## Ta3MoSi4 [Pm]
DFT (PBE) results
density: 10.25 g/cc
mean nearest-neighbor separation: 2.534 Å
lattice parameter a: 4.913 Å
cell length b: 3.993 Å
c: 6.202 Å
interaxial angle β in the conventional cell: 90.75 °